Calculated properties

melt-quenched amorphous InGaZnO4 (quench rate 270 K/ps), Zn atom (bonded to 4 O; 2.45 Å from the defect) at interstitial H (charge -1; as a hydroxyl; nearest metals Ga at 2.3 Å, Ga at 2.3 Å, Zn at 2.4 Å, Zn at 2.5 Å and In at 3.2 Å); HSE06 on r2SCAN geometries (remark: such values missed their lab check; a learned potential made the glass; metals trap two of the electrons, and in HSE06 such forms are almost never as stable as charge +1; includes a lasting rearrangement of the glass); QCC C_Q for Zn-67 42.8 MHz